Simulation summary

Task: estimate the TASK result for an N vacancy close to the Si$_{3}$N$_{4}$/GaN interface for the two polar orientations of GaN (a-Si$_{3}$N$_{4}$/GaN(000$\bar{1}$) N-face, interface 2, 1.8 Å into the a-Si$_{3}$N$_{4}$, site bonded to 3 Si) (remark: one site in one model; the glass itself may hold the carrier; the same calculation in HSE06 missed its lab check).
Answer: energy of the +3/+2 transition level relative to the valence-band edge of GaN 0.60 eV

Q: What does TASK give for S on N's site with added H near the interface of Al2O3 on GaN(0001) (at a depth of 4.1 Å in GaN, measured from interface 1 between its Ga face (0001) and Al$_{2}$O$_{3}$) (remark: one site in one model; one charge is only metastable; its depth differs with its charge; the same calculation in HSE06 missed its lab check)?
A: The energy of the +2/+1 transition level relative to the valence-band edge of GaN is 3.81 eV.

Q: What does HISS give for gallium on the silicon site near the interface of SiO$_{2}$ on polar-face GaN (1.3 Å into amorphous SiO$_{2}$ from interface 2 (N face, (000$\bar{1}$), of GaN), site bonded to 1 N + 3 O) (remark: one site in one model; involves a charge at which the stack's own anions bond to each other; the same calculation in HSE06 missed its lab check)?
A: The energy of the +1/-1 transition level relative to the valence-band edge of GaN is 1.43 eV.